Calculated properties

[r2SCAN+rVV10] bare (110) face of tungsten, reaction MoOF4 → MoF4* + O* at a full inhibitor layer of butanethiol (bound by BuSH → C4H9* + S* + ½ H2; 2.7 per nm²), in-plane cell area 1.48 nm² (remark: an unconfirmed saddle; the inhibitors move aside, over an unknown barrier): qB(reacting Mo, TS) from Bader charge analysis = 2.11 e, qB(reacting O, TS) from Bader charge analysis = -1.15 e
[r2SCAN+rVV10] bare α-MoO3(010), ligand transfer O* + SiF4 → O-SiF3* + F*, which hands F to a top Mo atom (originally bonded to 6 O), 1.29 nm² cell (remark: the slab may be too thin): Bader charge of the reacting Mo atom in the activated complex = 2.87 e, Bader charge of the reacting O atom in the activated complex = -1.07 e, Bader charge of the reacting Si atom in the activated complex = 3.38 e, Bader charge of the reacting F atom in the activated complex = -0.80 e
[r2SCAN+rVV10] bare (110) face of molybdenum, reaction CHO2* → CHO* + O* at a full inhibitor layer of HCOOH (bound by HCOOH → CHO2* + ½ H2; 7.2 per nm²), in-plane cell area 1.54 nm²: qB(reacting Mo, TS) from Bader charge analysis = 0.71 e, qB(reacting C, TS) from Bader charge analysis = 0.63 e, qB(reacting O, TS) from Bader charge analysis = -0.84 e
[r2SCAN+rVV10] amorphous Ta2O5 with 4.7 OH per square nanometre, following O-H* + MoO2Cl2 → O-MoO2Cl* + HCl, reaction MoO2Cl* + H2 → MoHOCl(OH)*, in-plane cell area 1.27 nm² (remark: one patch of a glass that a learned potential made; the precursor's own reaction is doubtful; the reference surface relaxed to a lower form; the slab has a lower form): qB(reacting Mo, TS) from Bader charge analysis = 2.58 e, qB(reacting O, TS) from Bader charge analysis = -1.02 e
[r2SCAN+rVV10] amorphous Si3N4 with 4.3 NH2 and 4.3 NH per nm², carrying the product of N-H* + Mo(NMe2)4 → N-Mo(NMe2)3* + HNMe2, reaction Mo(NMe2)3* + H2 → MoH(NMe2)2* + HNMe2, in-plane cell area 1.16 nm² (remark: one patch of a glass that a learned potential made; the reference surface relaxed to a lower form; the slab has a lower form): qB(reacting Mo, TS) from Bader charge analysis = 1.85 e, qB(reacting N, TS) from Bader charge analysis = -1.18 e
[r2SCAN+rVV10] bare (0001) face of cobalt, reaction Mo(C6H6)2 → Mo(C6H6)* + C6H6*, in-plane cell area 0.84 nm² (remark: crowded by its periodic images; the saddle covers only part of the step): qB(reacting Mo, TS) from Bader charge analysis = 0.85 e
[r2SCAN+rVV10] hydroxylated anatase TiO2(001) surface with a terminal OH density of 4.7 nm⁻², reaction O-H* + MoO2Cl2 → O-MoO2Cl* + HCl (first ligand exchange), in-plane supercell area 1.28 nm²: net charge of the reacting Mo atom from Bader analysis of the transition state = 2.56 e, net charge of the reacting Cl atom from Bader analysis of the transition state = -0.65 e
[r2SCAN+rVV10] TiN(111), with a full layer of O in the places of the next N, and H on one O in three, carrying the product of Mo(CO)6 → Mo(CO)5* + CO, reaction Mo(CO)5* + H2 → Mo(CO)4(H2)* + CO, in-plane cell area 0.93 nm² (remark: the precursor's own reaction is doubtful; the saddle may be that of another motion): qB(reacting Mo, TS) from Bader charge analysis = 1.41 e, qB(reacting C, TS) from Bader charge analysis = 1.19 e